Crystal, Case, Functional, Remark, Result
a Ge vacancy near the interface of SiO2 on Si0.75Ge0.25(001) strained to Si, "6.3 Å into the Si0.75Ge0.25 from interface 1, at a site bonded to 1 Ge + 3 Si", HISS, one site in one model; a nearby site is lower; a lower state of another sort isn't counted; the same calculation in HSE06 missed its lab check, (+1/0) charge transition level above the VBM of Si0.75Ge0.25 0.22 eV
Si vacancy near the interface of HfO2/SiO2 on Si0.75Ge0.25(001) strained to Si, "1.7 Å into the Si0.75Ge0.25 from interface 1, the upper (001) face of Si0.75Ge0.25 against SiO2, at a site bonded to 1 Ge + 3 Si", HISS, one site in one model; one charge is only metastable; a nearby site is lower; a lower state of another sort isn't counted; includes a wider rearrangement of the stack; not converged with the cell's size; an unsure charge correction; the same calculation in HSE06 missed its lab check, (-2/-4) charge transition level above the VBM of Si0.75Ge0.25 -0.25 eV
vacant Ge site near the interface between a pseudomorphic Si0.75Ge0.25 layer and its Si(001) substrate, "depth in Si0.75Ge0.25 = 3.4 Å relative to interface 1, first-shell neighbours 2×Ge, 2×Si", TASK, one site in one model; includes a wider rearrangement of the stack; the same calculation in HSE06 missed its lab check, (0/-1) charge transition level above the VBM of Si0.75Ge0.25 0.28 eV; (-1/-2) charge transition level above the VBM of Si0.75Ge0.25 0.52 eV